Compound, System, Theory, Remark, Energy of the final state relative to the neutral passivated site alone and NH3 in the gas [eV]
"unsaturated Si bond on an Si atom bonded to one Ge, one O and one Si near the interface of HfO₂/SiO₂ on Si₀.₇₅Ge₀.₂₅(001) with the in-plane lattice constant of Si", "0.6 Å into the Si0.75Ge0.25 from interface 1, the upper (001) face of Si0.75Ge0.25 against SiO2, total charge 0, reaction: Si-H + NH3 → Si-NH2 + H2", r2SCAN+rVV10, one path at one site in one model; an end point may not be fully relaxed; the products have a lower arrangement; not checked against measurements, 0.58